DFT results

ωB97M-V//r2SCAN+rVV10 predicts that aniline adsorbed on α-cristobalite SiO2(101) with 4.9 OCH3 per nm² (1.63 nm² cell) (remark: not checked against measurements) has a molecular adsorption energy (negative if bound) of -0.65 eV.

CCSD(T)//ωB97X-D3(BJ) gives the gas-phase dissociative ionization e⁻ + BH2Et → BHEt + H⁺ + 2 e⁻ (remark: not checked against measurements) a thermochemical threshold at 0 K of 18.03 eV.

r2SCAN+rVV10//rev-vdW-DF2 predicts that the reaction Mo((CH3)3CN)2(N(CH3)2)2(g) + 4 O3(g) → Mo(s) + 12 CO(g) + 15 H2(g) + 2 N2(g) (remark: this method missed its lab check, putting depositions too far uphill) has an electronic energy of reaction of -8.20 eV, a reaction free energy at 200 °C with each gas at 1 bar of -27.59 eV, a reaction free energy at 300 °C with each gas at 1 bar of -30.89 eV and a reaction free energy at 400 °C with each gas at 1 bar of -34.20 eV.

DFT (r2SCAN) gives a Zn atom (neighbours O at 1.90, 1.99, 2.01 and 2.06 Å; nearest metal Ga at 2.73 Å; 2.07 Å from the defect) at an O vacancy (charge +2; the missing O was bonded to 1 In and 3 Zn; nearest metals Zn at 2.1 Å, In at 2.2 Å, Zn at 2.7 Å, Zn at 2.8 Å and Ga at 3.3 Å) in low-density a-InGaZnO4 (ρ = 5.53 g/cm³) (remark: such values missed their lab check; a learned potential made the glass) a ⁶⁷Zn quadrupole coupling constant (C_Q) of -23.4 MHz and an EFG asymmetry parameter η of 0.52.

rev-vdW-DF2 predicts that the band of the skeletal bend at Ru bonded to C and 9 Ru (mixed with the skeletal bend at CH2 bonded to C and three Ru; antisymmetric Ru-C stretch of CH2 bonded to C and three Ru; one mode per cell) at the reacting site before the step Et* + H* → C2H6 (earlier: C2H6 dissociates at a bond to H) on bare ruthenium (0001) substrate (1.0 nm² supercell) (remark: such values missed their lab check in r2SCAN+rVV10) has a harm. freq. of 319 1/cm.

optB88-vdW on rev-vdW-DF2 geometries gives an ordered monolayer of the phosphonic acid C4H11O3P (R-PO(OH)2 → RPO3H* + H*, R = butyl, H* on a surface anion) on adsorbate-free anatase TiO2(101) (remark: not checked against measurements; a small difference, which magnifies errors; at one density or more, protons moved, so the layer isn't quite the equation's product) a grafting energy per additional molecule between grafting densities of 3.45 and 5.17 nm⁻² (negative = favourable) of -1.9 eV.

DFT (PBEsol) predicts that Re3B [Cmcm, no. 63] (r2SCAN-optimized geometry with lattice parameters a < c < b) has an average Fermi velocity of 4.91 ×10⁵ m/s.

harmonic transition-state theory on RPBE//rev-vdW-DF2 gives the reaction Ta(HCl)(NH)Cl4* → Ta(NH)Cl4* + HCl* on N-terminated ε-TaN(10-11) (remark: a lower path, on which other bonds change too, may exist; a reactant or product has no intact minimum; further bonds break past the saddle) a decadic logarithm of the forward rate coefficient in s⁻¹ at 200 °C of 5.2, a decadic logarithm of the forward rate coefficient in s⁻¹ at 300 °C of 6.6 and a decadic logarithm of the forward rate coefficient in s⁻¹ at 400 °C of 7.5.